Simulation summary

- ordered Cd₀.₅Hg₀.₅Se (Cm, monoclinic), (001) plane strained biaxially by +1.5%, remaining dimensions unchanged: DFT-r2SCAN (remark: without LO-TO splitting) top optical phonon 172 cm-1